DFT results

the reaction Cu(hfac)* → Cu(CF3C(O)CC(CF3)O)* + H* on Al/Cu-terminated θ-CuAl2(101), hfac: hexafluoroacetylacetonate by harmonic transition-state theory on optB88-vdW//rev-vdW-DF2 (remark: the same calculation in rev-vdW-DF2 missed its lab check on barriers; the barrier may be too low, as DFT didn't follow the whole path) → log10 of the rate constant of the forward reaction in s⁻¹ at 200 °C -5.6, log10 of the rate constant of the forward reaction in s⁻¹ at 300 °C -2.3, log10 of the rate constant of the forward reaction in s⁻¹ at 400 °C 0.1, common logarithm of the rate constant of the back reaction in s⁻¹ per site, at 300 °C and unit coverages 1.5
the reaction Ru(Me-amd)2(CO)2* → Ru(Me-amd)(CO)2* + Me-amd* on Ru(10-15) precovered with 10.6 B per nm², 1.69 nm² cell, Me-amd: N,N'-dimethylacetamidinate by harmonic transition-state theory on RPBE//rev-vdW-DF2 (remark: the surface itself rearranges; a bond is so stretched that an adsorbate may be little more than its pieces; the search may have missed a lower arrangement of the layer; only an estimate, as no saddle converged; may be too fast, as any rise to the separated fragments isn't counted) → log10 of the rate constant of the forward reaction in s⁻¹ at 200 °C 11.5, log10 of the rate constant of the forward reaction in s⁻¹ at 300 °C 11.6, log10 of the rate constant of the forward reaction in s⁻¹ at 400 °C 11.7
the reaction Ru(OH)* → RuO* + H* on Al/Ru-terminated RuAl(110) by harmonic transition-state theory on rev-vdW-DF2 (remark: this method missed its lab check on barriers) → log10 of the rate constant of the forward reaction in s⁻¹ at 200 °C 2.1, log10 of the rate constant of the forward reaction in s⁻¹ at 300 °C 3.8, log10 of the rate constant of the forward reaction in s⁻¹ at 400 °C 5.0, common logarithm of the rate constant of the back reaction in s⁻¹ per site, at 300 °C and unit coverages 3.5
the reaction MoH2(EtCp)2* + O* → MoH2(EtCp)* + cyclo[C(CH2CH3)(O)CHCHCHCH]* on Mo(110) by harmonic transition-state theory on optB88-vdW//rev-vdW-DF2 (remark: the same calculation in rev-vdW-DF2 missed its lab check on barriers; an adsorbate's ring lies on the surface, and has nearly left its metal; the saddle is only one stage's, and another may be higher; the barrier may be too low, as DFT didn't follow the whole path; DFT didn't follow the whole path) → log10 of the forward rate constant in s⁻¹ at 200 °C, per site at unit coverages -8.7, log10 of the forward rate constant in s⁻¹ at 300 °C, per site at unit coverages -5.0, log10 of the forward rate constant in s⁻¹ at 400 °C, per site at unit coverages -2.4
AlCl₃(ads) → AlCl₂(ads) + Cl(ads) on Me-amd-precovered (3.0 nm⁻²) Al/Ni-terminated NiAl(110), 1.64 nm² cell, Me-amd: N,N'-dimethylacetamidinate by harmonic transition-state theory on rev-vdW-DF2 (remark: this method missed its lab check on clean surfaces' barriers; may be too fast, as any rise to the separated fragments isn't counted) → log10 of the rate constant of the forward reaction in s⁻¹ at 200 °C 11.0, log10 of the rate constant of the forward reaction in s⁻¹ at 300 °C 11.3, log10 of the rate constant of the forward reaction in s⁻¹ at 400 °C 11.5
the reaction Al(Me-amd)(C2H5)2* → Al(C2H5)2* + Me-amd* on Al-terminated Ni2Al3(10-11), Me-amd: N,N'-dimethylacetamidinate by harmonic transition-state theory on optB88-vdW//rev-vdW-DF2 (remark: the same calculation in rev-vdW-DF2 missed its lab check on barriers) → log10 of the rate constant of the forward reaction in s⁻¹ at 200 °C 4.8, log10 of the rate constant of the forward reaction in s⁻¹ at 300 °C 6.4, log10 of the rate constant of the forward reaction in s⁻¹ at 400 °C 7.5, common logarithm of the rate constant of the back reaction in s⁻¹ per site, at 300 °C and unit coverages 3.6, log10 of the reaction probability per gas-surface collision at 300 °C 0.0
reaction cyclo[C(CH3)(NCH3)N(CH3)SiH2]* → SiH2N(C(CH3)(NCH3))(CH3)* on Ni/Si-terminated NiSi(010) (axes b < a < c) by harmonic transition-state theory on optB88-vdW//rev-vdW-DF2 (remark: the same calculation in rev-vdW-DF2 missed its lab check on barriers; a bond is so stretched that an adsorbate may be little more than its pieces; the barrier may be far too high, as the path may not begin at the reactant's lowest pose; the path may not begin at the reactant's pose) → log10 of the rate constant of the forward reaction in s⁻¹ at 200 °C 8.6, log10 of the rate constant of the forward reaction in s⁻¹ at 300 °C 9.5, log10 of the rate constant of the forward reaction in s⁻¹ at 400 °C 10.0
reaction SiCH3* + H* → CH4* + Si* on Si/Ti-terminated C54-TiSi2(131) (axes a < b < c) by harmonic transition-state theory on r²SCAN+rVV10//rev-vdW-DF2 (remark: the same calculation in rev-vdW-DF2 missed its lab check on barriers) → log10 of the forward rate constant in s⁻¹ at 200 °C, per site at unit coverages -10.7, log10 of the forward rate constant in s⁻¹ at 300 °C, per site at unit coverages -6.5, log10 of the forward rate constant in s⁻¹ at 400 °C, per site at unit coverages -3.5, common logarithm of the rate constant of the back reaction in s⁻¹ per site, at 300 °C and unit coverages -8.2
loss of Cl from Al(CH₃CH(CH₂)CH₃)3Cl* to form Al(CH₃CH(CH₂)CH₃)3* + Cl* on the IrAl(110) facet with a mixed aluminum–iridium top layer by harmonic transition-state theory on rev-vdW-DF2 (remark: this method missed its lab check on barriers; a bond is so stretched that an adsorbate may be little more than its pieces; the saddle has no imaginary mode on a rigid slab; the barrier may be too low, as DFT didn't follow the whole path) → log10 of the rate constant of the forward reaction in s⁻¹ at 200 °C 8.1, log10 of the rate constant of the forward reaction in s⁻¹ at 300 °C 9.0, log10 of the rate constant of the forward reaction in s⁻¹ at 400 °C 9.6
*SiH₃CH₃ decomposition to *CH₃ + *SiH₃ over the Si-terminated (10-12) facet of TaSi₂ already covered by 17.7 Ta adatoms per nm², slab area 1.53 × 10⁻¹⁴ cm² per cell by harmonic transition-state theory on r²SCAN+rVV10//rev-vdW-DF2 (remark: the same calculation in rev-vdW-DF2 missed its lab check on clean surfaces' barriers; it may split as it lands; the layer has a lower arrangement that the search missed; the barrier may be too high, as the path starts above the reactants' lowest state) → log10 of the rate constant of the forward reaction in s⁻¹ at 200 °C 4.2, log10 of the rate constant of the forward reaction in s⁻¹ at 300 °C 5.7, log10 of the rate constant of the forward reaction in s⁻¹ at 400 °C 6.8
reaction Ir(EtCp)(cod)* → Ir(cyclo[CCH2CH2CHCHCH2CH2CH])(EtCp)* + H* on Ir(211) precovered with 7.7 O per nm², 1.82 nm² cell, cod: 1,5-cyclooctadiene by harmonic transition-state theory on optB88-vdW//rev-vdW-DF2 (remark: the same calculation in rev-vdW-DF2 missed its lab check on clean surfaces' barriers; the barrier may be too high, as the path starts above the reactants' lowest state; may be too fast, as any rise to the separated fragments isn't counted) → log10 of the rate constant of the forward reaction in s⁻¹ at 200 °C -8.7, log10 of the rate constant of the forward reaction in s⁻¹ at 300 °C -4.8, log10 of the rate constant of the forward reaction in s⁻¹ at 400 °C -2.1
the reaction HfCpCl* → Hf(Cp)* + Cl* on Hf/N-terminated HfN(100) by harmonic transition-state theory on optB88-vdW//rev-vdW-DF2 (remark: the same calculation in rev-vdW-DF2 missed its lab check on barriers) → log10 of the rate constant of the forward reaction in s⁻¹ at 200 °C 1.0, log10 of the rate constant of the forward reaction in s⁻¹ at 300 °C 3.1, log10 of the rate constant of the forward reaction in s⁻¹ at 400 °C 4.6, common logarithm of the rate constant of the back reaction in s⁻¹ per site, at 300 °C and unit coverages 8.5
the reaction AlCl3* → AlCl2* + Cl* on Al-terminated Al3Ti(110) precovered with 3.6 CH3CH(CH3)O per nm², 1.4 nm² cell by harmonic transition-state theory on r²SCAN+rVV10//rev-vdW-DF2 (remark: the same calculation in rev-vdW-DF2 missed its lab check on clean surfaces' barriers; the layer rearranges into a higher form than its reference, and a lower one may exist; an adsorbed state may be short-lived; no saddle was found on the path; may be too fast, as any rise to the separated fragments isn't counted) → log10 of the rate constant of the forward reaction in s⁻¹ at 200 °C 10.6, log10 of the rate constant of the forward reaction in s⁻¹ at 300 °C 11.0, log10 of the rate constant of the forward reaction in s⁻¹ at 400 °C 11.4
reaction CH3* → CH2* + H* on Si-terminated IrSi(011) (axes b < a < c) precovered with 8.9 CH3 per nm², slab area 1.57 × 10⁻¹⁴ cm² per cell by harmonic transition-state theory on RPBE//rev-vdW-DF2 (remark: the layer has a lower arrangement that the search missed) → log10 of the rate constant of the forward reaction in s⁻¹ at 200 °C 9.3, log10 of the rate constant of the forward reaction in s⁻¹ at 300 °C 10.0, log10 of the rate constant of the forward reaction in s⁻¹ at 400 °C 10.4, common logarithm of the rate constant of the back reaction in s⁻¹ per site, at 300 °C and unit coverages 4.5
dissociation of adsorbed CoCl₂ into adsorbed CoCl and Cl on Al/Co-terminated CoAl(110) with 6.6 preadsorbed H atoms per nm², slab area 0.91 × 10⁻¹⁴ cm² per cell by harmonic transition-state theory on r²SCAN+rVV10//rev-vdW-DF2 (remark: the same calculation in rev-vdW-DF2 missed its lab check on clean surfaces' barriers; the energy of spin polarization is rev-vdW-DF2's; the saddle is mainly another motion than the bond's breaking; the slab's lower magnetic state isn't used; may be off by tenths of an eV, from the treatment of spin) → log10 of the rate constant of the forward reaction in s⁻¹ at 200 °C 13.0, log10 of the rate constant of the forward reaction in s⁻¹ at 300 °C 13.0, log10 of the rate constant of the forward reaction in s⁻¹ at 400 °C 12.9, common logarithm of the rate constant of the back reaction in s⁻¹ per site, at 300 °C and unit coverages 7.6
the reaction CoCl2* → CoCl* + Cl* on Co/Si-terminated CoSi(100) precovered with 5.1 I per nm², 1.17 nm² cell by harmonic transition-state theory on rev-vdW-DF2 (remark: this method missed its lab check on clean surfaces' barriers; the layer rearranges into a higher form than its reference, and a lower one may exist; the search may have missed a lower arrangement of the layer) → log10 of the rate constant of the forward reaction in s⁻¹ at 200 °C 7.1, log10 of the rate constant of the forward reaction in s⁻¹ at 300 °C 8.0, log10 of the rate constant of the forward reaction in s⁻¹ at 400 °C 8.6, common logarithm of the rate constant of the back reaction in s⁻¹ per site, at 300 °C and unit coverages 8.3, log10 of the reactive sticking probability at 300 °C, assuming no blocking by the layer 0.0
reaction Al(CH3)3* → Al(CH3)2* + CH3* on Rh(211) precovered with 1.7 hfac per nm², 1.78 nm² cell, hfac: hexafluoroacetylacetonate by harmonic transition-state theory on RPBE//rev-vdW-DF2 (remark: the layer rearranges into a higher form than its reference, and a lower one may exist; an adsorbed state may be short-lived; it may split as it lands; the layer has a lower arrangement that the search missed; the search may have missed a lower arrangement of the layer; may be too fast, as any rise to the separated fragments isn't counted; the reactant is unbound in this method, so this means little) → log10 of the rate constant of the forward reaction in s⁻¹ at 200 °C 8.7, log10 of the rate constant of the forward reaction in s⁻¹ at 300 °C 9.5, log10 of the rate constant of the forward reaction in s⁻¹ at 400 °C 10.1
reaction Al(acac)I* → AlI* + acac* on Al/Cu-terminated η2-CuAl(001) (axes b < c < a), acac: acetylacetonate by harmonic transition-state theory on RPBE//rev-vdW-DF2 → log10 of the rate constant of the forward reaction in s⁻¹ at 200 °C 2.8, log10 of the rate constant of the forward reaction in s⁻¹ at 300 °C 5.0, log10 of the rate constant of the forward reaction in s⁻¹ at 400 °C 6.5, common logarithm of the rate constant of the back reaction in s⁻¹ per site, at 300 °C and unit coverages 8.0
Si₂H₆* → 2 SiH₃* over Si-terminated tetragonal WSi₂(112) bearing 12.9 O atoms/nm², slab area 1.24 × 10⁻¹⁴ cm² per cell by harmonic transition-state theory on rev-vdW-DF2 (remark: this method missed its lab check on clean surfaces' barriers; the surface itself rearranges; may include a further rebuilding of the surface; only an estimate, as no saddle converged) → log10 of the rate constant of the forward reaction in s⁻¹ at 200 °C -18.7, log10 of the rate constant of the forward reaction in s⁻¹ at 300 °C -13.0, log10 of the rate constant of the forward reaction in s⁻¹ at 400 °C -9.0, common logarithm of the rate constant of the back reaction in s⁻¹ per site, at 300 °C and unit coverages -11.2, log10 of the reactive sticking probability at 300 °C, assuming no blocking by the layer -24.4
SiH₃SiH₂* dissociation into SiH₃* + SiH₂* on the silicon-terminated (210) surface of HfSi (b < c < a setting) by harmonic transition-state theory on r²SCAN+rVV10//rev-vdW-DF2 (remark: the same calculation in rev-vdW-DF2 missed its lab check on barriers; an adsorbate has partly split) → log10 of the rate constant of the forward reaction in s⁻¹ at 200 °C 3.7, log10 of the rate constant of the forward reaction in s⁻¹ at 300 °C 5.4, log10 of the rate constant of the forward reaction in s⁻¹ at 400 °C 6.5
reaction Al(CH3CH(CH2)CH3)* → Al* + CH3CH(CH2)CH3* on Al-terminated D023-ZrAl3(110) by harmonic transition-state theory on RPBE//rev-vdW-DF2 → log10 of the rate constant of the forward reaction in s⁻¹ at 200 °C 3.8, log10 of the rate constant of the forward reaction in s⁻¹ at 300 °C 5.3, log10 of the rate constant of the forward reaction in s⁻¹ at 400 °C 6.4, common logarithm of the rate constant of the back reaction in s⁻¹ per site, at 300 °C and unit coverages 5.9
dissociation of adsorbed MoOI into adsorbed MoI and O on Mo/Si-terminated tetragonal MoSi₂(110) by harmonic transition-state theory on RPBE//rev-vdW-DF2 (remark: the saddle has no imaginary mode on a rigid slab) → log10 of the rate constant of the forward reaction in s⁻¹ at 200 °C -0.4, log10 of the rate constant of the forward reaction in s⁻¹ at 300 °C 1.8, log10 of the rate constant of the forward reaction in s⁻¹ at 400 °C 3.4, common logarithm of the rate constant of the back reaction in s⁻¹ per site, at 300 °C and unit coverages 9.1
reaction Co(iPr-dad)2* → Co(CH3CH(CH3)NCHCNCH(CH3)CH3)(iPr-dad)* + H* on Si-terminated CoSi2(111) precovered with 16.1 Si per nm², 1.49 nm² cell, iPr-dad: 1,4-diisopropyl-1,4-diazabutadiene by harmonic transition-state theory on RPBE//rev-vdW-DF2 (remark: the barrier may be too high, as the path starts above the reactants' lowest state; may be too fast, as any rise to the separated fragments isn't counted; the reactant is unbound in this method, so this means little) → log10 of the rate constant of the forward reaction in s⁻¹ at 200 °C 0.6, log10 of the rate constant of the forward reaction in s⁻¹ at 300 °C 2.7, log10 of the rate constant of the forward reaction in s⁻¹ at 400 °C 4.1
NiCl₂* → NiCl* + Cl* on δ-Ni₂Si(100) (b < a < c), Ni-terminated, 9.6 O nm⁻² precoverage, slab area 1.05 × 10⁻¹⁴ cm² per cell by harmonic transition-state theory on rev-vdW-DF2 (remark: this method missed its lab check on clean surfaces' barriers; the surface itself rearranges; an adsorbed state may be short-lived; it may split as it lands; the layer has a lower arrangement that the search missed; the barrier may be too high, as the path starts above the reactants' lowest state; the layer rearranges into a higher form than its reference, and a lower one may exist; may include a further rebuilding of the surface; the saddle is mainly another motion than the bond's breaking) → log10 of the rate constant of the forward reaction in s⁻¹ at 200 °C 7.4, log10 of the rate constant of the forward reaction in s⁻¹ at 300 °C 8.2, log10 of the rate constant of the forward reaction in s⁻¹ at 400 °C 8.8
the reaction Ta(CH3)3Cl2* + H* → Ta(CH3)3Cl* + HCl* on Al-terminated Al3Ta(110) precovered with 17.2 H per nm², 1.4 nm² cell by harmonic transition-state theory on r²SCAN+rVV10//rev-vdW-DF2 (remark: the same calculation in rev-vdW-DF2 missed its lab check on clean surfaces' barriers; the surface itself rearranges; the layer rearranges into a higher form than its reference, and a lower one may exist; the barrier may be too high, as the path starts above the reactants' lowest state; the search may have missed a lower arrangement of the layer; may include a further rebuilding of the surface; the path's real top is probably higher; a lower path may have been missed; only an estimate, as no saddle converged; may be too fast, as any rise to the separated fragments isn't counted) → log10 of the forward rate constant in s⁻¹ at 200 °C, per site at unit coverages -23.7, log10 of the forward rate constant in s⁻¹ at 300 °C, per site at unit coverages -16.9, log10 of the forward rate constant in s⁻¹ at 400 °C, per site at unit coverages -12.1
the reaction Zn(hfac)* → Zn* + hfac* on Cu(111), hfac: hexafluoroacetylacetonate by harmonic transition-state theory on r²SCAN+rVV10//rev-vdW-DF2 (remark: the same calculation in rev-vdW-DF2 missed its lab check on barriers; only an estimate, as no saddle converged) → log10 of the rate constant of the forward reaction in s⁻¹ at 200 °C 3.6, log10 of the rate constant of the forward reaction in s⁻¹ at 300 °C 5.2, log10 of the rate constant of the forward reaction in s⁻¹ at 400 °C 6.4, common logarithm of the rate constant of the back reaction in s⁻¹ per site, at 300 °C and unit coverages 10.8
reaction Ti(CH3)2Cp2* → Ti(CH3)2(Cp)* + (Cp)* on Si/Ti-terminated Ti5Si3(0001) by harmonic transition-state theory on r²SCAN+rVV10//rev-vdW-DF2 (remark: the same calculation in rev-vdW-DF2 missed its lab check on barriers; run without spin, with rev-vdW-DF2's change with spin added; the program warned about an electronic state; the path may rise further; only an estimate, as no saddle converged) → log10 of the rate constant of the forward reaction in s⁻¹ at 200 °C 8.6, log10 of the rate constant of the forward reaction in s⁻¹ at 300 °C 9.3, log10 of the rate constant of the forward reaction in s⁻¹ at 400 °C 9.8, common logarithm of the rate constant of the back reaction in s⁻¹ per site, at 300 °C and unit coverages -12.9, log10 of the reaction probability per gas-surface collision at 300 °C 0.0